compound & symmetry & system & observed & method & remark & result \\
\hline
PbCr$_3$O$_7$ & P2$_1$/m, #11 & - & - & PBE+U & - & calculated lowest unoccupied minus highest occupied band energy on the Brillouin-zone sampling grid (can exceed the band gap, 0 if smaller than 0.1 eV) 0.00 eV \\
VWO5 & I4mm & - & - & MACE-MPA-0 (machine-learned potential) & - & atomic volume 17.5 Å3/atom \\
HfSn$_3$S$_8$ & - & free-standing 2D crystal & - & DFT (r2SCAN) & - & calculated band gap 1.19 eV \\
AgBiSe2 & P4/mmm & - & AgBiSe2 (P-3m1): formation enthalpy -94.1 kJ/mol, or -0.244 eV/atom (298 K, EMF) & DFT (PBE) & doubtful: it includes the strain energy of another functional's geometry & enthalpy of formation -0.15 eV atom⁻¹ \\
In$_2$GaSb$_3$ & Imm2, #44 & -0.8% uniaxial strain along [010] & - & DFT (PBEsol) & - & longest Sb–neighbour distance in the first coordination sphere 2.808 Å; strain averaged over the two transverse directions 0.235 % \\
Ba3SrTa2O9 & P63/mmc & -2.4% biaxial strain in the (10-10) plane, other dimensions held & - & DFT (r2SCAN) & - & mean NN distance 2.145 Å; shortest Ba–neighbor distance in the first coordination shell 2.762 Å; longest Ba–neighbour distance in the first coordination sphere 3.028 Å \\
Ti$_2$NBr & P$\bar{6}$m2, #187 & - & - & DFT (PBEsol) & - & D(E) averaged from about 0.2 eV below to about 0.2 eV above E$_F$ 0.550 states/eV per atom; Fermi velocity averaged over the Fermi surface 2.737 10⁵ m/s \\
IrCo & R$\bar{3}$m, #166 & +2.4% uniaxial strain along [11-20] & - & PET-OMat-S (machine-learned potential) & - & total energy per atom referenced to zero strain 8.279 meV per atom; applied uniaxial stress (σ > 0 for tension) 8.296 GPa \\
LaLuSi$_2$O$_7$ & C2, #5 & - & - & DFT (PBEsol) & - & average nearest-neighbor distance at the 6-coordinate La site 2.420 Å \\
AgCrS2O8 & C2/m & - & - & PBE+U & - & unit-cell edge length a 8.240 Å; b lattice parameter 5.219 Å; unit-cell parameter c 7.636 Å; ∠(a, c) of the conventional cell 93.60 degrees \\
CdMnSe2 & Cm & - & - & PET-OMat-S (machine-learned potential) & - & atomic volume 27.8 Å3/atom \\
LiTi$_2$Mn$_6$O$_{13}$ & R$\bar{3}$, #148 & - & - & PBE+U & - & atomic volume 11.6 Å3/atom \\